Calculated properties

Within TASK on r2SCAN geometries, c-Si (Fd-3m) at a substitutional Sb doping level of 2.3×10²⁰ cm⁻³ (atomic fraction 0.463%) (neutral dopants in a periodic supercell, undoped r2SCAN lattice parameters, without SOC) (remark: not checked against measurements) is found to have a zone-folding-corrected Fermi velocity ratio v<sub>F</sub>(doped)/v<sub>F</sub>(undoped band) of 0.97, an unfolded spectral weight at the Fermi level of 97 %, a proportion of the band's wavefunction weight on Sb sites at E = E<sub>F</sub> of 2.8 % and a replaced-atom character of the undoped band at the Fermi surface of 0.5 %.